r2SCAN run on silicon carbide in P6₃mc, Be_Si at the Si core of the basal-plane 30° Shockley partial dislocation, 4H polytype, Burgers vector 1/3⟨1-100⟩, line along ⟨11-20⟩, glide plane (0001), core structure: glide set, with its core atoms paired along the line, one defect per 12.3 Å of line finished: Be nearest-neighbour distance at the dislocation core (q = 0) = 1.76 angstrom, Löwdin Q(Be), core site, charge state 0 = 1.49 e, distance from the dislocation core center to the most stable site, q = 0 = 0.5 angstrom, excess Voronoi cell volume in the defect-free core at its preferred segregation site (charge state 0) = 11.6 %